Calculated properties

With r²SCAN with semicore states, we obtain for an O atom (bonded to 2 Ga and 1 Zn at 1.83 to 1.97 Å) in a-GaZnO (Ga:Zn = 1:1) (defect-free, melt-quenched sample 6) (remark: such values missed their lab check; a learned potential made the glass) a ¹⁷O quadrupolar coupling constant C_Q of 4.97 MHz.

With r2SCAN meta-GGA, we obtain for an O atom (neighbours Ga at 1.85 Å (which has 4 O), Ga at 1.86 Å (4 O), In at 2.23 Å (5 O); 2.84 Å from the defect) at an O vacancy holding one H (charge +1; as H on metal; the missing O was bonded to 1 In and 2 Ga; nearest metals Ga at 2.1 Å, In at 2.5 Å, Ga at 2.6 Å, Ga at 3.2 Å and Ga at 3.4 Å) in amorphous In-Ga-Zn-O (In:Ga:Zn = 1:4:1) (remark: such values missed their lab check; a learned potential made the glass) a ¹⁷O quadrupolar coupling constant C_Q of 5.96 MHz and an asymmetry parameter of the nuclear quadrupole interaction of 0.21.